First-principles data

When interstitial O in the subsurface of Al/Ru-terminated RuAl(110) (the most weakly bound atom of an adsorbed layer of 10.5 O atoms/nm² (8 per cell), with the others left on the surface, most stable site 2.15 to 4.3 Å deep) is calculated with rev-vdW-DF2 (remark: this method missed its lab check on pure metals), the energy with respect to surface-adsorbed O is 1.68 eV.
We ran RPBE on rescaled rev-vdW-DF2 geometries on subsurface interstitial O under the Si-terminated tetragonal MoSi2(112) surface (the most weakly bound atom of an adsorbed layer of 9.7 O atoms/nm² (8 per cell), with the others left on the surface, most stable site 2.15 to 4.3 Å deep) (remark: the same calculation in rev-vdW-DF2 missed its lab check on pure metals; the layer reconstructs the surface, and other reconstructions may be lower; reference state: metastable, as a structure with another adatom moved lies lower) and found that its energy with respect to surface-adsorbed O is 3.84 eV.
We ran RPBE on rescaled rev-vdW-DF2 geometries on subsurface interstitial O under the Si-terminated C49-TiSi2(021) surface (axes a < c < b, the most weakly bound atom of an adsorbed layer of 4.9 O atoms/nm² (4 per cell), with the others left on the surface, most stable site 2.37 to 4.73 Å deep) (remark: the same calculation in rev-vdW-DF2 missed its lab check on pure metals; the real surface would probably be partly covered by its own adatoms) and found that its energy with respect to surface-adsorbed O is 3.16 eV.
When subsurface interstitial O under the stepped Ru(10-15) surface (the most weakly bound atom of an adsorbed layer of 4.9 O atoms/nm² (5 per cell), with the others left on the surface, most stable site 2.15 to 4.3 Å deep) is calculated with rev-vdW-DF2 (remark: this method missed its lab check on pure metals), the energy with respect to surface-adsorbed O is 3.79 eV.
We ran BEEF-vdW on rescaled rev-vdW-DF2 geometries on oxygen interstitial in the subsurface region of Rh(100) (the most weakly bound atom of an adsorbed layer of 5.2 O atoms/nm² (3 per cell), with the others left on the surface, most stable site up to 2.15 Å deep) (remark: the same calculation in rev-vdW-DF2 missed its lab check on pure metals) and found that its energy with respect to surface-adsorbed O is 1.29 eV.
We ran RPBE on rescaled rev-vdW-DF2 geometries on subsurface interstitial O under the Si-terminated IrSi(011) surface (axes b < a < c, the most weakly bound atom of an adsorbed layer of 10.2 O atoms/nm² (8 per cell), with the others left on the surface, most stable site 2.15 to 4.3 Å deep) (remark: the same calculation in rev-vdW-DF2 missed its lab check on pure metals; the layer reconstructs the surface, and other reconstructions may be lower) and found that its energy with respect to surface-adsorbed O is 3.11 eV.